- Sb_S defect in a free-standing 1T-HfS2 monolayer: hybrid DFT (HSE06) (remark: a further charge may be stable) maximum stable defect charge q_max 2 e, smallest stable q (signed) -1 e
- monoclinic ZrO2 (P21/c), interstitial F: hybrid DFT (HSE06) (remark: a lower state may be missing; the guest may have taken a host atom's site; this method missed its lab check) most positive thermodynamically stable charge state 3 e
- zincblende aluminum monophosphide (F-43m, #216), Cl interstitial (Cl_i): DD-RSH-CAM (remark: a lower state may be missing; this method missed its lab check) most positive thermodynamically stable charge state 1 e, lowest value of q among the stable charge states -1 e
- 4H-carborundum, Zn substitutional on Si (Zn_Si), lattice site of multiplicity 2 and Wyckoff letter b, bonded to 4 C, bond lengths averaging 1.89 Å: hybrid DFT (HSE06) (remark: a charge may not be stable) most positive thermodynamically stable charge state 1 e, lowest value of q among the stable charge states -2 e
- Al7BN8 (Cm, #8), C substitutional on B (C_B), ordered alloy: DD-RSH-CAM (remark: this method missed its lab check) most positive thermodynamically stable charge state 1 e, lowest value of q among the stable charge states -1 e
- β-Si3N4 (P63/m), Re on Si's site: DD-RSH-CAM (remark: a further charge may be stable) most positive thermodynamically stable charge state 2 e
- Sb_Mo in free-standing monolayer 2H-MoS2: hybrid DFT (HSE06) maximum stable defect charge q_max 1 e, smallest stable q (signed) -1 e
- tungstia (P21/c, #14), Ru substitutional on W (Ru_W): DD-RSH-CAM (remark: a charge may not be stable) most positive thermodynamically stable charge state 2 e
- wurtzite beryllium monoxide (P63mc, #186), Ni interstitial (Ni_i): DD-RSH-CAM (remark: a lower state may be missing; a further charge may be stable; the carriers may be the host's own; a charge may not be stable; this method missed its lab check) most positive thermodynamically stable charge state 3 e
- zinc telluride, N substitutional on Te (N_Te): DD-RSH-CAM (remark: this method missed its lab check) most positive thermodynamically stable charge state 0.00 e, lowest value of q among the stable charge states -1 e
- zinc-blende AlAs (F-43m), Ge on Al's site: DD-RSH-CAM (remark: a lower state may be missing; a further charge may be stable; this method missed its lab check) most positive thermodynamically stable charge state 1 e
- 2H-tungsten(IV) selenide, Co interstitial (Co_i): hybrid DFT (HSE06) (remark: a lower state may be missing; this method missed its lab check) most positive thermodynamically stable charge state 1 e, lowest value of q among the stable charge states 0.00 e
- sinoite (disilicon dinitride oxide), Cl interstitial (Cl_i): r2SCAN with HSE06 band edges (remark: a lower state may be missing) most positive thermodynamically stable charge state 1 e, lowest value of q among the stable charge states -1 e
- cubic dysprosium sesquioxide, B interstitial (B_i): hybrid DFT (HSE06) (remark: a lower state may be missing; a further charge may be stable; this method missed its lab check) most positive thermodynamically stable charge state 3 e, lowest value of q among the stable charge states -1 e
- cubic SrTiO3 (Pm-3m), Ta on Sr's site: hybrid DFT (HSE06) (remark: a further charge may be stable) most positive thermodynamically stable charge state 3 e, lowest value of q among the stable charge states 0.00 e
- wurtzite cadmium(II) selenide, Si substitutional on Se (Si_Se): hybrid DFT (HSE06) (remark: a further charge may be stable) most positive thermodynamically stable charge state 4 e, lowest value of q among the stable charge states -1 e